Within r2SCAN, TiGa4 [#229] (NSP calculation) is found to have a crystallographic density D_x of 5.16 g/cc, a cohesion energy of 3.20 eV/atom and an electronic density of states at the Fermi level N(E_F) of 0.83 per eV per atom.